With r2SCAN on r2SCAN+rVV10 geometries, we obtain for a free-standing (010) film of 6 cation layers cut from polar orthorhombic (Pca21) Hf0.5Zr0.5O2 (polar axis c, Hf and Zr in alternate planes, 2×1 cell, bare, doped with 1 Si for Hf per 53 Å² cell, dopants in the outermost cation layer) (remark: the same calculation in r2SCAN+rVV10 missed its lab check) a dopant segregation energy referenced to the film's central layers (negative when segregation is favoured) of -1.089 eV per Si.